First-principles data

| Compound | Symmetry | Method | Remark | Theoretical energy gap including spin-orbit interaction [eV] |
|---|---|---|---|---|
| Fe₂Co₅Pt₅ | C2/m, monoclinic | r²SCAN | - | 0.00 |
| SmMn₆Sn₆ | P6/mmm, hexagonal | r²SCAN | 4f levels left out | 0.00 |
| Tm₃Pt₄ | R3̄, rhombohedral | r²SCAN | 4f levels left out | 0.00 |
| TiTa2NbB4 | Pmm2 | r²SCAN | - | 0.00 |
| CaIrCuSi₂ | I4̄m2, tetragonal | r²SCAN | - | 0.00 |
| BaGaBi₃ | Pmn2₁, orthorhombic | r2SCAN+rVV10 | - | 0.00 |
| Cs₄Pa₃Ge₄O₁₇ | C2/m, monoclinic | r²SCAN | - | 0.00 |
| WRuZn | P4/nmm | r²SCAN | - | 0.00 |